Task: estimate the DFT-PBEsol result for tetragonal SrAg2P2 (#139) (remark: without LO-TO splitting).
Answer: highest zone-center phonon frequency 346 cm⁻¹

Task: estimate the DFT-PBEsol result for orthorhombic HgSnAsSb (#24) (remark: without LO-TO splitting).
Answer: highest zone-center phonon frequency 199 cm⁻¹

Q: What does DFT-PBEsol give for trigonal Li2TiN2 (#164) (+1.2% strain applied along the [1-100] axis) (remark: without LO-TO splitting)?
A: The highest zone-center phonon frequency is 682 cm⁻¹.

Task: estimate the DFT-HSE06 result for orthorhombic Na2CuAs (#63) (-2% strain applied along the [001] axis) (remark: without LO-TO splitting).
Answer: highest zone-center phonon frequency 291 cm⁻¹

Q: What does rVV10 give for SiSSe (C2/m) (-4.5% biaxial strain in the (001) plane) (remark: without LO-TO splitting)?
A: The highest zone-center phonon frequency is 561 cm⁻¹.

Task: estimate the rVV10 result for SnSeTe (P63mc) (on the lattice of TiSeTe) (remark: without LO-TO splitting).
Answer: highest zone-center phonon frequency 199 cm⁻¹

Task: estimate the PET-MAD-S 1.6 (machine-learned potential) result for monoclinic Sc4PTe4 (#12) (remark: without LO-TO splitting).
Answer: highest zone-center phonon frequency 295 cm⁻¹

Task: estimate the DFT-r2SCAN result for Cu2Sn (Fm-3m) (remark: without LO-TO splitting).
Answer: highest zone-center phonon frequency 194 cm⁻¹

Task: estimate the PET-OMat-S (machine-learned potential) result for rhombohedral LuInSe2 (#160) (remark: without LO-TO splitting).
Answer: highest zone-center phonon frequency 158 cm⁻¹

Task: estimate the DFT-PBEsol result for orthorhombic Sc3As2S (#71) (at p = 20 GPa) (remark: without LO-TO splitting).
Answer: highest zone-center phonon frequency 389 cm⁻¹

Task: estimate the DFT-r2SCAN result for rhombohedral Hf2Ta3Pt (#166) (fixed Hf2V3Pt cell) (remark: without LO-TO splitting).
Answer: highest zone-center phonon frequency 325 cm⁻¹

Task: estimate the LDA+U result for tetragonal Rb3VO4 (#121) (remark: without LO-TO splitting).
Answer: highest zone-center phonon frequency 831 cm⁻¹

Q: What does DFT-PBEsol give for monoclinic TaAu5 (#12) (remark: without LO-TO splitting)?
A: The highest zone-center phonon frequency is 162 cm⁻¹.

Task: estimate the r²SCAN+D3(BJ) result for trigonal Ti3TeO5 (#157) (remark: without LO-TO splitting).
Answer: highest zone-center phonon frequency 641 cm⁻¹

Task: estimate the PET-OMAD-S (machine-learned potential) result for Mg4Zn4S5Se3 (R3m) (remark: without LO-TO splitting).
Answer: highest zone-center phonon frequency 389 cm⁻¹

Task: estimate the DFT-PBEsol result for HfZr3CN3 (Pm-3m) (remark: without LO-TO splitting).
Answer: highest zone-center phonon frequency 557 cm⁻¹

Task: estimate the MACE-MPA-0+D3(BJ) (machine-learned potential) result for monoclinic InSbS4 (#10) (-1% strain applied along the [010] axis) (remark: doubtful: it relaxed to a cell whose proportions differ from the given one's by over 8%; without LO-TO splitting).
Answer: highest zone-center phonon frequency 307 cm⁻¹

Task: estimate the DFT-HSE06 result for trigonal CuIn2SnBi (#156) (fixed AuIn2SnBi cell) (remark: without LO-TO splitting).
Answer: highest zone-center phonon frequency 132 cm⁻¹

Q: What does MACE-MPA-0 (machine-learned potential) give for In2GaAsSb2 (P3m1) (remark: without LO-TO splitting)?
A: The highest zone-center phonon frequency is 204 cm⁻¹.

Q: What does Stillinger-Weber (force field) give for ZnCd2Se3 (P3m1) (-1% uniaxial strain along [0001]) (remark: without LO-TO splitting)?
A: The highest zone-center phonon frequency is 316 cm⁻¹.

Task: estimate the PET-OMat-S (machine-learned potential) result for orthorhombic Cd2TlPN4 (#31) (remark: without LO-TO splitting).
Answer: highest zone-center phonon frequency 834 cm⁻¹

Task: estimate the DFT-r2SCAN result for tetragonal Zn2AsBr (#122) (remark: without LO-TO splitting).
Answer: highest zone-center phonon frequency 299 cm⁻¹

Task: estimate the r²SCAN+D3(BJ) result for monoclinic Hf3TaSe6Te2 (#10) (remark: without LO-TO splitting).
Answer: highest zone-center phonon frequency 233 cm⁻¹

Q: What does DFT-HSE06 give for tetragonal LiCu2BiS4 (#121) (+1.5% (001) biaxial strain, out-of-plane dimension fixed) (remark: without LO-TO splitting)?
A: The highest zone-center phonon frequency is 345 cm⁻¹.